At the GGA-PBEsol level, Ta2HfNbC2 (P-1, no. 2) shows a longitudinal sound velocity vl (polycrystalline) of 5.233 km s⁻¹, a polycrystalline shear wave velocity of 2.726 km s⁻¹ and an elastic-constant Debye temperature TD of 375.7 K.